First-principles data

* SrCaO2 in P-4m2: MACE-MPA-0 (machine-learned potential) enthalpy of mixing ΔH_mix from the F-43m end members CaO and SrO 13.20 meV/atom
* Co3Ag2Cu in C2/m, on the lattice of Co3Ag2Al: DFT (r2SCAN) electronic density of states near the Fermi level (within about 0.2 eV) 0.586 states/eV per atom, spin polarisation in the vicinity of the Fermi level -56.17 %, largest local spin magnetic moment μ_spin 1.931 μB
* Mg2Cd4SeSTe4 in Cm: revTPSS CBM effective mass 0.12 m_0
* MgCd2Zn2O5 in R3m, -1% biaxial strain in the (10-10) plane: DFT (PBEsol) min. optical phonon freq. at Γ (imag. as negative) 29.75 cm^-1